Calculated properties

When Ti6AlSiC4 (P-6m2) is calculated with PW91, the density of states within about 0.4 eV of the Fermi level is 0.322 states/eV per atom.

We ran DFT-PBE on LaScO3 (P3m1) and found that its hole mass (harmonic mean over directions) is 1.903 m_e.

We ran LAK on Sn (P4/nmm) (+2% uniaxial strain along [001], other dimensions held) and found that its density of states within about 0.4 eV of the Fermi level is 0.592 states/eV per atom, its highest zone-centre vibration of the computed cell is 94.57 cm⁻¹ and its uniaxial stress, positive in tension is 1.796 GPa.

We ran MACE-MPA-0 (machine-learned potential) on Ni4SiGe3 (I4mm) and found that its bulk modulus is 141 GPa.

When Sr2Cu3InO7 (Pmmm) is calculated with DFT-PBE, the longest distance from In to its first shell of neighbours is 2.361 Å.

When In3P2Sb (P3m1) is calculated with DFT-r2SCAN, the formation energy is -0.27 eV/atom.

When TiSiO4 (Cmmm) is calculated with DFT (LDA), the lowest optical phonon at the zone centre (negative if imaginary) is 124.7 cm⁻¹.

We ran DFT-r2SCAN on InGaSe3 (P63/mmc) and found that its calculated band gap is 0.00 eV.

When PtPd2NiSi4 (Pm) is calculated with DFT-PBEsol, the lattice constant a is 5.432 Å, the lattice constant b is 3.476 Å, the lattice constant c is 5.927 Å, the density is 8.590 g/cm³, the mean distance to the nearest neighbour is 2.374 Å and the β of the conventional cell is 90.18 °.

We ran DFT-PBEsol on TiC3O8 (C2) and found that its calculated smallest direct gap is 2.549 eV.

When SnGeO2 (P4/nmm) (+4.5% biaxial strain in the (001) plane) is calculated with DFT (LDA), the calculated band gap is 0.88 eV.

When Ba2HfZrO6 (P4/mmm) is calculated with r2SCAN+rVV10, the calculated smallest direct gap is 3.988 eV.